Q: What does r2SCAN meta-GGA give for C1 Mn3 Mo1 in P4/mmm?
A: The compression modulus is 157 GPa.

Task: estimate the r²SCAN+U result for Co1 H1 Li1 O5 P1 in P-1.
Answer: compression modulus 118 GPa

Q: What does r2SCAN meta-GGA give for Fe1 Ni1 Si1 in Pnma?
A: The compression modulus is 183 GPa.

Q: What does r²SCAN+U give for YCr2Mo5O12 in R3?
A: The compression modulus is 194 GPa.

Task: estimate the r2SCAN meta-GGA result for Co4 Cu1 Li1 Si2 in P4/mmm.
Answer: compression modulus 168 GPa

Q: What does r2SCAN meta-GGA give for Al2 Be3 Co2 Rh4 in I4/mmm?
A: The compression modulus is 208 GPa.

Q: What does r2SCAN meta-GGA give for N1 Ta1 Ti1 in P3m1?
A: The compression modulus is 249 GPa.

Task: estimate the r²SCAN+rVV10 result for Br4 Rb1 Tl1 in I4_1/a.
Answer: compression modulus 14 GPa

Q: What does r2SCAN meta-GGA give for NaC4O3N2H4Br in C2/c?
A: The compression modulus is 19 GPa.

Task: estimate the r2SCAN meta-GGA result for Au2 Pd1 V3 in Pmmn.
Answer: compression modulus 136 GPa

Q: What does r2SCAN meta-GGA give for As1 Ca2 Cu1 Ge1 Sn1 in P6_3mc?
A: The compression modulus is 57 GPa.

Task: estimate the r2SCAN meta-GGA result for Co1 Mn3 in P4/mmm.
Answer: compression modulus 105 GPa